First-principles data

When a bilayer of PtSSe (S-Pt-Se from the bottom) on GaS with its upper layer shifted 1/6 of the cell's long diagonal from AbbA AbC stacking (sites lettered bottom to top, anions in capitals, strained to a common lattice, AbbA BcA at 1/3) is calculated with r²SCAN+rVV10 (remark: not checked against measurements), the energy difference from the AbbA BcA-stacked bilayer is 53.73 meV per unit cell, the van der Waals gap (distance between facing atomic planes) is 3.466 Å and the dipole potential step (upper vacuum relative to lower vacuum) is 625.0 mV.